DFT results

Crystal  Space group  Case  Theory  Tensile surface stress averaged over directions [N/m]
scheelite-type LuVO4  I41/a  (101) surface, ending in Lu over O  r²SCAN  -0.1
Pd5Se  C2/m  (0 1 0) face, top layer Pd5Se, then Pd5Se  r²SCAN  2.1
β-MoB2  R-3m  (10-14) face, top layer MoB2, then MoB2  r²SCAN  2.0
hcp Gd  -  (10-10) face, top layer Gd, then Gd  r²SCAN  0.3